When Cs2RbBr3 in P-3m1 is calculated with AM05, the calculated E_gap is 4.3 eV.

We ran DFT (r2SCAN) on Bi2VSbO8 in I-4 (at 10 GPa) and found that its low-frequency dielectric constant is 34.

When Cu2CdSnS2Te2 in Fmm2, #42 is calculated with PET-OMat-S (machine-learned potential), the GH is 19.64 GPa, the isotropic Young's modulus in the Voigt–Reuss–Hill (VRH) scheme is 52.26 GPa, the largest normal-mode wavenumber at the simulation cell's Brillouin-zone center is 272.5 cm⁻¹, the νH is 0.330, the aggregate compressional wave velocity VP is 3.794 km/s and the vt (polycrystal) is 1.910 km/s.

When LaCd in Cmcm is calculated with SG4, the minimum optical phonon frequency ω_min at the Γ point (imaginary modes negative) is 63.75 cm⁻¹.

We ran hybrid DFT (HSE06) on NiAl2S4 in C2/m, #12 and found that its magnetic moment per atom is 0.0 μB per atom.

When RhAg2 in I4/mmm, #139 is calculated with PBEsol+SOC, the N(E) within ~0.2 eV of EF is 0.959 states/eV per atom, the highest spin moment of any atom is 0.341 Bohr magnetons and the largest absolute orbital contribution to an atom's magnetic moment is 0.043 Bohr magnetons.

We ran DFT-PBEsol on In3Al3As2Sb4 in P3m1, #156 and found that its calculated E_gap is 0.0 eV.

We ran hybrid DFT (HSE06) on V4Rh in C2/m, #12 and found that its formation enthalpy is -0.3 eV per atom.

When SrCaPtAu in F-43m, #216 is calculated with SG4, the formation enthalpy is -0.6 eV per atom.

When Pt4Rh6LiAu in I4/mmm is calculated with DFT-PBEsol, the minimum optical phonon frequency ω_min at the Γ point (imaginary modes negative) is 69.31 cm⁻¹.

We ran DFT-PBEsol on BC8 Si (-0.8% equibiaxial strain in (001)) and found that its strain energy per atom is 1.308 meV/atom and its ⟨σ∥⟩ (tension positive) is -1.493 GPa.

We ran PET-OMat-S (machine-learned potential) on HfNbVN3 in P312, #149 and found that its incompressibility is 268 GPa.